Calculated properties

Calculations on TiRhCoIn (space group I-4m2) with GGA-PBEsol yield a length of lattice vector a of 4.349 Å and a c-axis lattice parameter of 6.131 Å.
With GGA-PBEsol, we obtain for Mo_Fe (site 1 of 2) in MnFe4Ni15 (space group P4/mmm) (25% Mo doping) an electronic DOS in a window of about ±0.4 eV centered on the Fermi energy of 0.899 states/eV per atom, a spin polarisation in the vicinity of the Fermi level of -29.87 %, a net spin magnetic moment per cell of 19.04 Bohr magnetons and a max. atomic spin moment m_s of 3.330 Bohr magnetons.
Calculations on a (100)-oriented Cd4SnSe5 surface (space group I4/mmm) (film thickness 8.0 Å) with r2SCAN+rVV10 yield an electron affinity (EA) of 4.11 eV.
With mTASK, we obtain for the (11-20) surface of Mg4IrRhGe2 (space group P-6m2) (10.7 Å film) a vacuum work function of 3.84 eV.
With r2SCAN+SOC, we obtain for a (11-20)-oriented Sc4Au3In surface (space group R-3m) (film thickness 4.8 Å) a vacuum work function of 3.87 eV.
Calculations on In_Si in LaAu6Si2 (space group P4/mmm) (1 of 8 replaced) with r2SCAN+rVV10 yield an electronic DOS in a window of about ±0.4 eV centered on the Fermi energy of 0.330 states/eV per atom.
With WC, we obtain for a neutral Ti vacancy in TiCu5 (space group F-43m) (24-atom cell) (remark: doubtful: the average over energy may be far from the value at the Fermi level itself, and can even change the other way) an electronic DOS in a window of about ±0.4 eV centered on the Fermi energy of 0.588 states/eV per atom.
With r²SCAN, we obtain for neutral V_Cu in CuAlF6 (space group R-3) (cell size N_atoms = 32) a mean outward NN displacement Δr around the defect of 0.116 Å and a maximum host-atom displacement of 0.146 Å.
Calculations on vanadium replacing tungsten (site 2 of 2) in TaW3Mo4 (space group Pmmm) (1 of 12 replaced) with r²SCAN yield a ΔE_sub of -0.26 eV.
Calculations on a (110)-oriented Rh3Ni surface (space group Pmmm) (film thickness 4.3 Å) with r²SCAN (remark: doubtful) yield an E_surf of 2.05 J/m^2.
With HSE, we obtain for a (11-20)-oriented ZrNbRuC surface (space group P-6m2) (film thickness 6.2 Å) (remark: doubtful: it includes the strain energy of another functional's geometry) an E_surf of 2.27 J/m^2.
Calculations on CsRbLa2O4 (space group P-6m2) with r²SCAN yield a CBM effective mass of 0.64 mₑ.
With r²SCAN, we obtain for Y substituting for Ba in rhombohedral BaTiO3 (space group R3m) (1 in 7) a length of lattice vector a of 5.621 Å, a c-axis lattice parameter of 6.919 Å, an average bond length at the dopant site (12 nearest neighbors) of 2.752 Å and a per-atom volume change ΔV/V_0 of -3.092 %.
Calculations on Ga4Al5InP4Sb6 (space group Cm) with PET-OMat-S (machine-learned potential) yield a speed of sound (longitudinal, polycrystalline) of 4.646 km/s, a speed of sound (shear waves, polycrystal) of 2.619 km/s and a Debye temperature from elastic constants of 290.4 K.
With HSE, we obtain for a (0001)-oriented EuCd2Sb2 surface (space group P-3m1) (film thickness 22.3 Å) a magnetic moment per atom of 1.40 Bohr magnetons per atom.
Calculations on a neutral Co vacancy in W6IrCo (space group Pm-3) (32-atom cell) with r2SCAN+rVV10 yield an electronic DOS in a window of about ±0.4 eV centered on the Fermi energy of 0.904 states/eV per atom, a spin polarisation in the vicinity of the Fermi level of -1.25 %, a net spin magnetic moment per cell of 7.831 Bohr magnetons and a max. atomic spin moment m_s of 1.719 Bohr magnetons.